NMe3 adsorbed on Ru(0001), with a quarter layer of O in hcp hollows (2×2), non-dissociative adsorption, θ = 0.99 nm⁻² / r2SCAN+rVV10 / net Bader charge on the adsorbate: 0.14 e / work function change on adsorption: -1.09 eV
a-Ta2O5 (4.7 OH/nm²), reaction HfCpCl3 → Hf(C5H5)Cl2* + Cl* (HfCpCl3 = trichloro(cyclopentadienyl)hafnium), 1.27 nm² supercell / optB88-vdW//r2SCAN+rVV10 (remark: r2SCAN+rVV10 missed its lab check on barriers; one patch of a glass that a learned potential made; the saddle may be that of another motion; the slab has a lower form) / transition-state energy (relative to the separated reactants): -1.08 eV
baddeleyite-type hafnium(IV) oxide, vacancy–F defect pair (V_{O}–F_{O}), ground-state configuration in each charge state / DD-r2SCAN (remark: the pair may not be bound; the supercell may bias an open shell's anisotropy; not checked against measurements) / slope of the formation energy with tensile biaxial strain in the (001) plane (charge +2, Fermi level at the valence band top): 48 meV/% / slope of the formation energy with tensile strain under uniaxial stress along [100] (charge +2, Fermi level at the valence band top): 80 meV/%
α-cristobalite SiO2(101) with 4.9 single silanols per nm², C atom (in C8H20MoN3; bonded to N and 3 C; one of 2 alike) of the adsorbed product of the step O-Mo(NtBu)2(NMe2)* + NH3 → O-Mo(NtBu)2(NH2)* + HNMe2 (earlier: Mo(NtBu)2(NMe2)2 binds at O-H and loses NMe2 as HNMe2), coverage 0.61 per nm² / HSE06 ΔSCF on r2SCAN+rVV10 geometries (remark: its lab check passed, but had no case like this; the product may have lower forms) / core-level C 1s binding energy (from the vacuum level of the adsorbate-free surface, calibrated to one measured line): 291.57 eV
p(2×2) asymmetric-dimer reconstruction of clean Si(100), C atom (in C5H7O; bonded to 2 C, and to Si of the surface) of reacted acetylacetone (enol) (split into C5H7O (on Si) and OH (on Si)), adsorbate coverage of 0.85 per nm² / HSE06 ΔSCF on r2SCAN+rVV10 geometries (remark: other products may be lower; less sure, as electrons probably drifted into a level that the hole pulls down) / core-level C 1s binding energy (from the vacuum level of the adsorbate-free surface, calibrated to one measured line): 289.44 eV
InGaZnO4 (indium gallium zinc oxide) in P2/m, H–F defect pair (H_{i}–F_{i}), Ga and Zn ordered in rows, charge 0, C1 symmetry, local vibrational mode: the 2nd highest of 6, a bend or wag of H across its bond to O / PBEsol at r2SCAN's lattice / harmonic wavenumber (84-site cell, one k-point): 1035 cm-1
single Mo adatom at a close-packed step on Mo(110) with 50% Sb in the edge row, at every other site / transition-state theory on RPBE with r2SCAN+rVV10's prefactor (remark: the same calculation in r2SCAN+rVV10 missed its lab check on barriers; the adatom is metastable, as it's lower once it enters or rearranges the surface; the added element's arrangement is assumed) / rate per path of descending the step by a hop (25 °C): 2e-35 s⁻¹ / rate per path of descending the step by a hop (100 °C): 6.2e-26 s⁻¹ / rate per path of descending the step by a hop (250 °C): 4.2e-15 s⁻¹ / rate per path of descending the step by a hop (400 °C): 4.3e-09 s⁻¹
S substituting for Si at the coincidence interface of tetragonal MoSi2(110) with Ru(0001), solute coverage 1 atom per 1.24 nm², 7:19 coincidence cell, 4.2° rotation, Ru strained 1.6% and 1.3% / RPBE (remark: not checked against measurements; an idealized interface, with no sites tried inside the Ru) / segregation energy from a substitutional site in bulk MoSi2 (negative if bound) (most stable site): -1.18 eV
bare W(110), reaction HfCl4 → HfCl3* + Cl* at a full inhibitor layer of acetylacetone (enol) (bound by Hacac → C5H7O2* + ½ H2; 2.7 per nm²), 1.48 nm² cell / optB88-vdW//r2SCAN+rVV10 (remark: not checked against measurements) / reaction energy (from the separated reactants to the adsorbed products): -0.18 eV
alpha-Al2O3 in R-3c, C migration by the interstitial mechanism, path: the lowest for long-range travel, charge -2 / PBEsol (remark: not checked against measurements) / lowest principal value of the saddle's elastic dipole less the ground state's orientation average (positive if it expands the crystal): -7.7 eV / middle principal value of the saddle's elastic dipole less the ground state's orientation average (positive if it expands the crystal): 7.5 eV / highest principal value of the saddle's elastic dipole less the ground state's orientation average (positive if it expands the crystal): 17.0 eV
Cu(111) with one atom added on the surface, reaction Cu(hfac)* + Hhfac(g) → Cu(hfac)2* + 0.5 H2(g) at the added Cu atom (originally bonded to 3 Cu), 1.37 nm² surface cell / rev-vdW-DF2//r2SCAN+rVV10 (remark: not checked against measurements; a state may be metastable; crowded by its periodic images) / reaction energy of the ligand's uptake: -0.44 eV
perovskite SrTiO3 supercell of 4 formula units with 2 Sr replaced by Gd and another 1 Sr removed, most stable configuration found, fully relaxed, Pm symmetry, pseudocubic a ≤ b ≤ c, clamped single-domain values at 0 K / PBEsol (remark: the same calculation in r2SCAN+rVV10 missed its lab check; the cell is polar, so this may be a frozen ferroelectric's response; omits the quantum motion that keeps real SrTiO3 non-polar) / permittivity between fields of ±1 MV/cm (along c): 87.0 / polarization induced by 1 MV/cm (along c): 7.61 μC/cm² / energy density stored at 1 MV/cm (along c): 3.70 J/cm³